Computed values

## rutile MgF2 [P42/mnm, tetragonal], neutral magnesium vacancy defect, in the magnesium-rich limit
r2SCAN meta-GGA results
E_f: 14.41 eV

## (0001) TbZnSn surface [P63/mmc, hexagonal], terminated by half a layer of Tb over Sn
r2SCAN meta-GGA results
outward relaxation of surface Tb atoms relative to the slab center: -0.46 Å

## Si2N2O [Cmc21, orthorhombic], diffusion of interstitial aluminum, orthorhombic, +3 charge state
r2SCAN meta-GGA results
energy barrier for migration along [0 0 1]: 0.82 eV
upper-bound migration barrier for 2D percolation within the (1 0 0) plane: 3.52 eV
upper bound on the 3D migration barrier: 3.69 eV

## Pb5Zr2Ti3O15 [Pmm2, orthorhombic], titanium vacancy defect, Wyckoff position 2h (0.5, 0.31, 0.45), at the chemical potential limit most favourable to the defect
r2SCAN with HSE06 band edges results
formation energy in the +1 charge state with the Fermi level at the valence band maximum: 3.82 eV
formation energy in the 0 charge state with the Fermi level at the valence band maximum: 4.27 eV
formation energy in the -1 charge state with the Fermi level at the valence band maximum: 5.09 eV
formation energy in the -2 charge state with the Fermi level at the valence band maximum: 5.86 eV
formation energy in the -4 charge state with the Fermi level at the valence band maximum: 6.82 eV